## CuMo2Ni3Ti6 [I4mm]
AM05 results
remark: doubtful: it includes the strain energy of another functional's geometry
alloy formation enthalpy from the P4/mmm parent compounds Ti3MoCu2 and Ti3MoNi2: 2.598 meV per atom